| crystal | symmetry | system | functional | result |
|---|---|---|---|---|
| As4SeS2 | R-3m | - | r²SCAN+D4 | E_form -0.03 eV/atom |
| Pd5Si | C2/m | interstitial H | r2SCAN | Eb of one added H atom -0.06 eV; lattice volume expansion due to a single hydrogen interstitial 3.8 Å³; total magnetic moment of the cell with one extra H atom relative to the pristine cell 0.00 μB |
| AgScSe2 | P212121 | - | r²SCAN+rVV10 | net magnetic moment μ 0.00 μ_B/atom |
| Ca4Fe9O17 | C2 | - | r2SCAN | volume per atom 11.6 Å^3/atom |
| Li13Sn5 | P-3m1 | - | r²SCAN+rVV10 | net magnetic moment μ 0.00 μ_B/atom |
| AgUF6 | P42/mcm | (102) surface | r²SCAN+rVV10 | surface formation energy 0.26 J m-2 |
| Th2RuAl3 | P63/mmc | (11-22) surface | r2SCAN | work function φ 3.41 eV |
| MgAg2Cd | Fm-3m | - | r2SCAN | net magnetic moment μ 0.00 μ_B/atom |